DFT results

| crystal | symmetry | functional | result |
|---|---|---|---|
| NaSnHPO4F | Pnma | HSE06 hybrid DFT | ε_∞ 2.87; optical index n 1.69; birefringence 0.124; reflectance R (hν < E_g) 0.066; optical polarizability 10.5 Å³ per formula unit |
| Ga2KCl7 | Pna21 | r2SCAN+rVV10 | average self-force constant of K 20 N/m; average self-force constant of Ga 240 N/m; average self-force constant of Cl 94 N/m |